Simulation summary

Within rev-vdW-DF2//r²SCAN+rVV10, the reaction F(g) → F(surface) on bare Nb(110) following fluorine adsorption, 6.5 × 10¹⁴ cm⁻² F added (cell area 0.92 nm²) (remark: r2SCAN+rVV10 missed its lab check) is found to have a mean reaction energy (from zero up to this coverage) of -5.96 eV.

Within RPBE//r²SCAN+rVV10, the reaction N(surface) + 3 HF(g) → 3 F(surface) + NH3(g) on NbN(100), initially unterminated, after 2.6 N/nm² were exchanged for 3 F each (cell area 0.78 nm²) (remark: not checked against measurements) is found to have a mean reaction energy (from zero up to this coverage) of -2.96 eV and a mean reaction energy (from 1.3 per nm² up to this coverage) of -2.40 eV.

Within rev-vdW-DF2//r²SCAN+rVV10, the reaction NH2(surface) + HF(g) → F(surface) + NH3(g) on F-for-NH$_{2}$ exchanged GaN(10-10) at 4.1 per nm², with one NH$_{2}$ on each top Ga and one H on each top N before the exchange (cell area 0.99 nm²) (remark: not checked against measurements) is found to have a mean reaction energy (from zero up to this coverage) of -0.80 eV and a mean reaction energy (from 2.0 per nm² up to this coverage) of -0.70 eV.

Within rev-vdW-DF2//r²SCAN+rVV10, the reaction O(g) → O(surface) on asymmetric-dimer Si$_{0.5}$Ge$_{0.5}$(100)-p(2×2) dosed from the pristine state to 0.8 adsorbed O per nm² (cell area 1.23 nm²) (remark: r2SCAN+rVV10 missed its lab check on metals; a rebuilt layer, which a real surface needn't reach; one random arrangement of the alloy) is found to have a mean reaction energy (from zero up to this coverage) of -6.75 eV.

The reaction HF(g) → HF(surface, split or whole) on hexagonal La$_{2}$O$_{3}$(0001) with 0.8 HF nm⁻² adsorbed on the initially clean surface (cell area 1.20 nm²) was studied in r²SCAN+rVV10 (remark: not checked against measurements; a rebuilt layer, which a real surface needn't reach), where its mean reaction energy (from zero up to this coverage) equals -1.70 eV.

Within r²SCAN+rVV10, the reaction Cl(g) → Cl(surface) on Cl-terminated Ge(111) (one Cl per top Ge atom) with 9.6 Cl per nm² additionally adsorbed (cell area 1.25 nm²) (remark: this method missed its lab check on metals; a rebuilt layer, which a real surface needn't reach) is found to have a mean reaction energy (from zero up to this coverage) of -2.50 eV.

Within rev-vdW-DF2//r²SCAN+rVV10, the reaction H2O(g) → O(surface) + H2(g) on clean (100) surface of cubic TaN after uptake of 10.4 O atoms/nm² (cell area 0.77 nm²) (remark: not checked against measurements; a lower structure may exist; a rebuilt layer, which a real surface needn't reach; r2SCAN+rVV10's magnetism here may be an artefact; the slab may be too thin; the starting surface has a lower form) is found to have a mean reaction energy (from zero up to this coverage) of -1.79 eV.

The reaction F(g) → F(surface) on bare Ag(111) following fluorine adsorption, 6.9 × 10¹⁴ cm⁻² F added (cell area 0.86 nm²) was studied in RPBE//r²SCAN+rVV10 (remark: r2SCAN+rVV10 missed its lab check), where its mean reaction energy (from zero up to this coverage) equals -3.04 eV.

The reaction I(g) → I(surface) on bare Ir(100) following iodine adsorption, 10.2 × 10¹⁴ cm⁻² I added (cell area 1.18 nm²) was studied in r²SCAN+rVV10 (remark: this method missed its lab check; a rebuilt layer, which a real surface needn't reach), where its mean reaction energy (from zero up to this coverage) equals -2.59 eV.

Within r²SCAN+rVV10, the reaction HF(g) → F(surface) + 1/2 H2(g) on GaAs(110) slab, initially bare, with F surface coverage of 5.9 atoms per square nanometre (cell area 1.35 nm²) (remark: this method missed its lab check on metals; a rebuilt layer, which a real surface needn't reach) is found to have a mean reaction energy (from zero up to this coverage) of -0.80 eV.

The reaction HF(g) → HF(surface, split or whole) on initially bare α-Al$_{2}$O$_{3}$(1-102) slab carrying 6.6 adsorbed HF per nm² (cell area 1.22 nm²) was studied in RPA@PBEsol//r²SCAN+rVV10 (remark: not checked against measurements), where its mean reaction energy (from zero up to this coverage) equals -2.04 eV.

The reaction 1/2 I2(g) → I(surface) on I/Si(100), coverage 1.7 I nm⁻², adsorbed on the clean p(2×2) buckled-dimer reconstruction (cell area 1.18 nm²) was studied in (RPA+rSE)@PBEsol//r²SCAN+rVV10 (remark: r2SCAN+rVV10 missed its lab check on metals), where its mean reaction energy (from zero up to this coverage) equals -1.95 eV.

The reaction HF(g) → HF(surface, split or whole) on 5.6 HF/nm² adsorbed on hydroxylated monoclinic ZrO$_{2}$(001) with an initial bridging-OH coverage of 7.5 nm⁻² (cell area 1.07 nm²) was studied in RPA@PBEsol//r²SCAN+rVV10 (remark: not checked against measurements; a lower structure may exist; a rebuilt layer, which a real surface needn't reach), where its mean reaction energy (from zero up to this coverage) equals -1.31 eV.

The reaction Cl(g) → Cl(surface) on initially bare CoSi2(111), ending in a Si-Co-Si trilayer, after adsorbing 8.2 Cl per nm² (1.10 nm² cell) was studied in RPBE//r²SCAN+rVV10 (remark: not checked against measurements), where its mean reaction energy (from zero up to this coverage) equals -2.99 eV.

Within r²SCAN+rVV10, the reaction H2S(g) → S(surface) + H2(g) on bare W(110) following sulfur adsorption, 3.5 × 10¹⁴ cm⁻² S added (cell area 0.85 nm²) (remark: this method missed its lab check) is found to have a mean reaction energy (from zero up to this coverage) of -3.39 eV.

Within r²SCAN+rVV10, the reaction HBr(g) → HBr(surface, split or whole) on initially clean bixbyite Y$_{2}$O$_{3}$(111) after adsorption of 0.5 HBr/nm² (cell area 1.94 nm²) (remark: not checked against measurements) is found to have a mean reaction energy (from zero up to this coverage) of -3.66 eV.

Within RPBE//r²SCAN+rVV10, the reaction HI(g) → I(surface) + 1/2 H2(g) on bare Al(100) following iodine adsorption, 9.4 × 10¹⁴ cm⁻² I added (cell area 1.27 nm²) (remark: r2SCAN+rVV10 missed its lab check; a rebuilt layer, which a real surface needn't reach) is found to have a mean reaction energy (from zero up to this coverage) of -0.91 eV.

Within rev-vdW-DF2//r²SCAN+rVV10, the reaction 1/2 I2(g) → I(surface) on bare Rh(111) following iodine adsorption, 5.4 × 10¹⁴ cm⁻² I added (cell area 0.75 nm²) (remark: r2SCAN+rVV10 missed its lab check; r2SCAN+rVV10's magnetism here may be an artefact) is found to have a mean reaction energy (from zero up to this coverage) of -2.16 eV and a mean reaction energy (from 4.0 per nm² up to this coverage) of -2.05 eV.

Within rev-vdW-DF2//r²SCAN+rVV10, the reaction NH3(g) → N(surface) + 3/2 H2(g) on initially bare Mo(211), after adsorbing 12.4 N per nm² (0.97 nm² cell) (remark: r2SCAN+rVV10 missed its lab check; a rebuilt layer, which a real surface needn't reach; r2SCAN+rVV10's magnetism here may be an artefact) is found to have a mean reaction energy (from zero up to this coverage) of -0.66 eV.

Within RPBE//r²SCAN+rVV10, the reaction S(g) → S(surface) on ZrN(100) slab, initially bare, with S surface coverage of 7.2 atoms per square nanometre (cell area 0.84 nm²) (remark: not checked against measurements; a rebuilt layer, which a real surface needn't reach; the slab may be too thin) is found to have a mean reaction energy (from zero up to this coverage) of -4.27 eV.

The reaction 1/2 I2(g) → I(surface) on initially bare Pt(111), after adsorbing 7.5 I per nm² (0.80 nm² cell) was studied in r²SCAN+rVV10 (remark: this method missed its lab check; a rebuilt layer, which a real surface needn't reach; r2SCAN+rVV10's magnetism here may be an artefact), where its mean reaction energy (from 5.0 per nm² up to this coverage) equals -0.64 eV.

The reaction O(surface) + 2 HCl(g) → 2 Cl(surface) + H2O(g) on pristine monoclinic WO$_{3}$(001) slab after swapping 3.7 O atoms per nm² for 2 Cl atoms each (cell area 1.08 nm²) was studied in rev-vdW-DF2//r²SCAN+rVV10 (remark: not checked against measurements), where its mean reaction energy (from zero up to this coverage) equals -0.60 eV and its mean reaction energy (from 2.8 per nm² up to this coverage) equals -0.90 eV.

The reaction O(surface) + F2(g) → 2 F(surface) + 1/2 O2(g) on tetragonal SrTiO$_{3}$(001) (TiO$_{2}$ termination), clean at the outset, after O→F exchange of 0.8 O per nm² with 2 F per O removed (cell area 1.21 nm²) was studied in r²SCAN+rVV10 (remark: not checked against measurements), where its mean reaction energy (from zero up to this coverage) equals -5.76 eV.